Task: estimate the PBEsol ΔSCF on r²SCAN+rVV10 geometries result for a surface N atom (bonded to N and 2 Si; 0.1 Å below the adsorbate-free surface's top heavy atom; one of 2 alike) beside intact adsorbed O3 on adsorbate-free β-Si3N4(10-10) (adsorbed at a surface density of 0.76 × 10¹⁴ per cm²) (remark: its lab check passed, but had no case like this; a bond of the surface opens; less sure, as electrons probably drifted into a level that the hole pulls down).
Answer: binding energy E_b of the nitrogen 1s level with respect to the vacuum level of the surface without adsorbates (calibrated to one measured line) 404.17 eV and ΔE_B(N 1s) relative to the substrate line 0.51 eV